Simulation summary

We ran r2SCAN + a Boltzmann size-effect model on Zr2Si in I4/mcm ((111) top surface, current along [10-1], single crystal with fully diffuse surfaces) (remark: not checked against measurements; its bulk resistivity comes from a calculation that missed its lab check) and found that its ρ_film (5 nm, 295 K) is 47.7 uOhm cm, its ρ_film (10 nm, 295 K) is 36.3 uOhm cm and its ρ_film (20 nm, 295 K) is 29.9 uOhm cm.
We ran r2SCAN + a Boltzmann size-effect model on V3B4 in Immm ((110) top surface, current in that plane and perpendicular to [1-10], single crystal with fully diffuse surfaces) (remark: not checked against measurements; its bulk resistivity comes from a calculation that missed its lab check) and found that its ρ_film (5 nm, 295 K) is 18.7 uOhm cm, its ρ_film (10 nm, 295 K) is 14.8 uOhm cm and its ρ_film (20 nm, 295 K) is 12.7 uOhm cm.
When Zr2Al in I4/mcm ((110) top surface, current in that plane and perpendicular to [001], single crystal with fully diffuse surfaces) is calculated with r2SCAN + a Boltzmann size-effect model (remark: not checked against measurements; its bulk resistivity comes from a calculation that missed its lab check), the ρ_film (5 nm, 295 K) is 66.3 uOhm cm, the ρ_film (10 nm, 295 K) is 59.0 uOhm cm and the ρ_film (20 nm, 295 K) is 55.5 uOhm cm.
When PdBi in P63/mmc ((11-20) top surface, current in that plane and perpendicular to [0001], single crystal with fully diffuse surfaces) is calculated with r2SCAN + a Boltzmann size-effect model (remark: not checked against measurements; its bulk resistivity comes from a calculation that missed its lab check), the ρ_film (5 nm, 295 K) is 21.7 uOhm cm, the ρ_film (10 nm, 295 K) is 16.0 uOhm cm and the ρ_film (20 nm, 295 K) is 13.1 uOhm cm.